We ran HLE17 on Al2AsBi (I-42d) and found that its calculated band-gap energy is 0.78 eV.
When ZnRhF6 (No. 148) ((0001) biaxial strain, ε = +2.4%) is calculated with DFT (PBEsol), the magnetization M is 0.12 μB per atom.
We ran hybrid DFT (HSE06) on SrZnC2O6 (R-3) (+1.5% biaxial strain in the (10-10) plane) and found that its calculated band-gap energy is 5.95 eV.
When Ti2PtRe (No. 123) is calculated with LDA (VWN), the density of states within about 0.2 eV of the Fermi energy is 0.645 states/eV per atom and the mean Fermi velocity ⟨vF⟩ is 4.062 10⁵ m/s.